Computed values

At the DFT-r2SCAN level, a (01-12)-oriented surface of Cr₃CoMg₂S₈ (space group R-3m) (terminated by a half layer of Cr, with 2 S beneath, from the bulk band edges) shows an electron affinity χ of 5.41 eV.
At the r2SCAN+U level, a (110)-oriented surface of NiSiO₃ (space group C2/c) (O-terminated, with Ni and O beneath) shows a shift of the outer O atoms toward the vacuum, relative to the slab midplane of 0.03 Å.